| Compound | Method | Remark | Log10 of the doping limit per cm³ |
|---|---|---|---|
| SnSe with 10^20.15 sodium dopant atoms per cubic centimetre, synthesized at 700 °C with the anion share set to 1 | VASP (PBEsol with hybrid band edges) | in holes, at the solubility limit | 20.44 |